Calculated properties

Within r2SCAN meta-GGA, a neutral C interstitial in BaMo6Te8 (R-3) (30-atom cell, from the pure elements) is found to have a defect formation energy of 2.70 eV.

Within HSE06 hybrid DFT, the (010) surface of Ag2SnSe3 (Cmc21) (11.0 Å film) is found to have a mean distance to the closest neighbouring atom of 2.543 Å, an extent of the slab's atomic coordinates along the surface normal of 9.205 Å and a shortest interatomic distance d_min of 2.434 Å.

A neutral Sc vacancy (next to 2 As and 4 Sb) in Sc4AsSb3 (Cmmm) (32-atom cell, from the pure elements) was studied in HSE06 hybrid DFT (remark: doubtful: it includes the strain energy of another functional's geometry), where its defect formation energy equals 4.57 eV.

the (010) Au3GeSb surface (P-1) (18.7 Å thick layer) was studied in DFT-LDA (remark: doubtful), where its near-Fermi-level density of states (DOS, window half-width ≈ 0.2 eV) equals 0.372 states/eV per atom.

Neutral F at an interstitial site (F_i) in Nb2WMoSe8 (niobium tungsten molybdenum selenide) (P-6m2) (36-site supercell, all Δμ = 0 relative to the elemental phases) was studied in HSE06+D3(BJ) (remark: doubtful: it includes the strain energy of another functional's geometry), where its defect formation energy equals -1.08 eV.

the (101) intermetallic PtPd2Al surface (I4/mcm) (11.1 Å thick layer) was studied in BLYP, where its near-Fermi-level density of states (DOS, window half-width ≈ 0.2 eV) equals 0.585 states/eV per atom.

Ge4SSe2Te (Pm) was studied in r2SCAN+rVV10, where its CBM effective mass equals 0.25 m_e.

Within r2SCAN meta-GGA, the (0001) intermetallic Au2ZnGa2 surface (P-3m1) (10.5 Å thick layer) is found to have a surface formation energy of 0.61 J/m².